Computed values

HfTi<sub>2</sub>SiO<sub>8</sub> (Cmm2) was studied in SCAN+rVV10, where its computed largest energy gap near the Fermi level equals 2.102 eV and its computed energy gap between occupied and unoccupied states equals 2.102 eV.